First-principles data

## reaction Al(CH3CH(CH2)CH3)(EtCp)* → Al(EtCp)* + CH3CH(CH2)CH3* on Al-terminated RuAl(100)
harmonic transition-state theory on RPBE//rev-vdW-DF2 results
base-10 logarithm of the forward reaction rate constant in s⁻¹ at 200 °C: 9.2
base-10 logarithm of the forward reaction rate constant in s⁻¹ at 300 °C: 10.1
base-10 logarithm of the forward reaction rate constant in s⁻¹ at 400 °C: 10.8
common logarithm of the rate constant of the back reaction in s⁻¹ per site, at 300 °C and unit coverages: 8.2

## fluorinated rutile SnO2(110), with 9.3 F per nm², reaction Sn(N2H4)2* + 4 F* → Sn vacancy + SnF4(N2H4)2(g) at a top Sn atom (originally bonded to 5 O and 1 F), 1.29 nm² cell
RPBE//r2SCAN+rVV10 results
remark: not checked against measurements; a state may be metastable; sensitive to the slab's thickness
etch product desorption energy: 0.99 eV